{"formula": "bromellite (beryllia)", "case": "B replacing Be (B_Be), charge -3, atom: Be with 3 O at 1.62 to 1.70 Å, 1 B at 1.77 Å and 2 Be at 2.12 to 2.28 Å, 1.8 Å from the defect", "xc": "PBEsol ΔSCF on r²SCAN geometries", "remark": "such values missed their lab check, which had only other elements", "ΔBE(Be 1s) vs. defect-free bulk [eV]": -3.03}
{"formula": "wurtzite gallium(III) nitride", "sg": "P63mc", "case": "Be in an interstitial position (Be_i), charge +2, atom: Be with 3 N at 1.68 Å and 6 Ga at 2.26 to 2.60 Å, part of the defect", "xc": "HSE06 ΔSCF on r²SCAN geometries", "remark": "such values missed their lab check, which had only other elements", "Be 1s BE shift referenced to the beryllium-on-gallium defect with charge -1 [eV]": 2.86}